| compound | space group | system | functional | remark | result |
|---|---|---|---|---|---|
| 3R-niobium disulphide | - | under uniaxial strain of +1% in the [112̄0] direction | r2SCAN+D3(BJ) | - | mean Fermi velocity ⟨v_F⟩ 2.175 10⁵ m/s; strain-induced change in total energy 0.889 meV/atom; uniaxial stress (tension positive) 1.546 GPa |
| hexagonal BaAu₂ | P6/mmm | - | HSE | doubtful | mean Fermi velocity ⟨v_F⟩ 7.352 10⁵ m/s |